DFT results

Compound & Space group & System & Functional & Remark & Result \\
\hline
gas-phase reaction AlCl2(NH2) → AlCl2 + NH2 & - & - & ωB97M(2)//PBE0-D3(BJ) & not checked against measurements & bond dissociation enthalpy at 298 K 450.9 kJ/mol \\
RP-phase Sr3Ti2O7 & - & (001) film clamped to the lattice of SrMoO3, space group Fmm2, the ideal Ruddlesden-Popper cell's axes a ≤ b & r2SCAN+rVV10 & not checked against measurements; functionals give different space groups & lattice constant a 3.961 Å; lattice constant b 3.961 Å; lattice constant c 20.056 Å; volume per formula unit 157.34 Å³; mean bond angle at the anions that join octahedra 176.0 degrees \\
uncovered amorphous HfO2 surface & - & reaction Hf(OCH3)2* + CH3OH(g) → Hf(OCH3)3* + H* (on O) at a top Hf atom (originally bonded to 5 O), cell area 1.19 nm² & rev-vdW-DF2//r2SCAN+rVV10 & not checked against measurements; a state may be metastable; one patch of a glass that a learned potential made & reaction energy of the ligand's uptake -0.73 eV \\
amorphous In-Zn-O with In:Zn = 1:2 & - & O atom (bonded to 1 In and 3 Zn; 2.90 Å from the defect) at an O vacancy (charge 0; the missing O was bonded to 2 In and 2 Zn; nearest metals Zn at 1.7 Å, In at 1.8 Å, In at 2.1 Å, Zn at 2.9 Å and Zn at 3.5 Å) & r2SCAN & such values missed their lab check; a learned potential made the glass; it may ionize in a larger cell; the sign means little, as η is near 1 & quadrupole coupling C_Q of ¹⁷O -2.83 MHz; field-gradient asymmetry η 0.94 \\
clean NiAl(110) surface & - & N atom (bonded to O and Co, and to Ni and Al of the surface) of intact adsorbed Co(CO)3(NO), areal coverage of 1.08 per square nanometer & RPBE ΔSCF on r2SCAN+rVV10 geometries & its lab check passed, but had no case like this & core-level N 1s binding energy (from the Fermi level, calibrated to one measured line) 398.26 eV \\
hafnon (hafnium silicate) & - & P-on-Si substitution (P_Si), M_tot = 1 μ_B at q = -2, M_tot = 0 μ_B at q = -3 & HISS & one charge is never the lowest (negative U); it has rearranged away from the named sites; such values missed their lab check & relaxation energy (charge -2, from the geometry of charge -3) 2.34 eV; relaxation energy (charge -3, from the geometry of charge -2) 2.26 eV \\
low-density amorphous structure of InGaZnO4 at 5.24 grams per cubic centimetre & - & Zn atom (bonded to 4 O; 3.96 Å from the defect) at an O vacancy holding one H (charge -1; as H on metal; the missing O was bonded to 1 Ga and 2 Zn; nearest metals Zn at 1.6 Å, Ga at 1.7 Å, Zn at 2.1 Å, Zn at 2.8 Å and Zn at 3.7 Å) & r2SCAN & such values missed their lab check; a learned potential made the glass; it may ionize in a larger cell; metals trap two of the electrons, and in HSE06 such forms are almost never as stable as charge +1 & quadrupole coupling C_Q of ⁶⁷Zn 21.7 MHz; field-gradient asymmetry η 0.27 \\
antipolar orthorhombic (Pbca) Hf0.5Zr0.5O2 doped with 3.12 cat.% Mg, charge-compensated by oxygen vacancies on 1.56% of the O sites & - & Zr16Hf15MgO63 SQS supercell, one configuration, matched to the polar phase's (111) plane at +2% biaxial strain, own lowest-energy orientation & HSE06 on r2SCAN+rVV10 geometries & not checked against measurements & energy relative to the polar Pca21 film 4.5 meV per formula unit \\
amorphous Ga-Zn-O with Ga:Zn = 1:2 & - & Zn atom (bonded to 5 O at 1.99 to 2.13 Å), pristine, quenched model 1 & LAK on r2SCAN geometries & such values missed their lab check; a learned potential made the glass & quadrupole coupling C_Q of ⁶⁷Zn 14.2 MHz \\
amorphous In-Ga-Zn oxide (In:Ga:Zn = 2:2:1) & - & Zn atom (bonded to 5 O; 3.65 Å from the defect) at interstitial H (charge +1; as a hydroxyl; nearest metals Ga at 2.4 Å, Ga at 2.4 Å, In at 2.9 Å, In at 3.1 Å and Ga at 3.1 Å) & r2SCAN & not checked against measurements; a learned potential made the glass; without the cell's charged background, about 0.2 eV higher per unit of positive charge; with the core hole its sign may differ & initial-state Zn 1s binding-energy shift (relative to its element's mean in the defect-free film) 0.15 eV; initial-state Zn 1s binding-energy shift (relative to the same atom without the defect) 0.13 eV \\
Cl substituting for Al at the Σ3 (112)[1-10] symmetric tilt grain boundary in IrAl with the CsCl structure & - & 0.88 nm² per solute atom & r2SCAN & not checked against measurements & segregation energy from a substitutional site in bulk IrAl (negative if bound) (most stable site) -1.34 eV \\
Cu_4 cluster on OH/H-terminated Si(100)-(2×1) (one OH and one H per dimer, all OH on the same side of the dimer row) & - & most stable configuration found, no reaction with the surface & r2SCAN+rVV10 & this method missed its lab check; an atom lies within the surface; includes the cost of raising sunken adatoms to the surface; rests on an intact structure that is metastable against reacting with the surface; the flat form isn't level & binding energy per atom against isolated adatoms (positive if bound) 0.51 eV; energy to detach one atom as an isolated adatom 0.95 eV \\
polar orthorhombic (Pca21) Hf0.5Zr0.5O2 with Ge on 6.25% of the cation sites & - & (001) film at +1% biaxial strain, one quasi-random Hf15Zr15Ge2O64 cell, uniform polarization reversal through the tetragonal structure & r2SCAN+rVV10 & the tetragonal structure is distorted & mean travel of the anions relative to the cations 0.453 Å; effective charge of an anion over its travel -1.89 e \\
rutile magnesium fluoride & #136 & As interstitial (As_i) & r2SCAN with HSE06 band edges & a lower state may be missing; an unsure finite-size correction; the carriers may be the host's own; a charge may not be stable; the host's gap may be too narrow & transition level above valence band (+5/+3) 0.66 eV; transition level below conduction band (+5/+3) 8.80 eV \\
clean Ru(0001) surface & - & reaction Ru(EtCp)(dmpd) → C14H19Ru* + H* (by C-H scission; Ru(EtCp)(dmpd) = (2,4-dimethylpentadienyl)(ethylcyclopentadienyl)ruthenium) at a full inhibitor layer of trimethoxy(propyl)silane (bound by Si(nPr)(OMe)3 → SiC6H15O3* + ½ H2; 1.9 per nm²), 10 Pa gas pressure, 1.57 nm² cell & transition-state theory on rev-vdW-DF2//r2SCAN+rVV10 & not checked against measurements; a product has no bond to the surface, and might desorb; an unconfirmed saddle; with estimated vibrations & log10 of the reverse rate constant in s⁻¹ (250 °C) 7.5 \\
dissociative attachment (e + Be(OH) → OH⁻ + Be, gas phase) & - & - & r2SCAN-D4//ωB97X-D3(BJ) & not checked against measurements & thermochemical threshold energy at 0 K 3.21 eV \\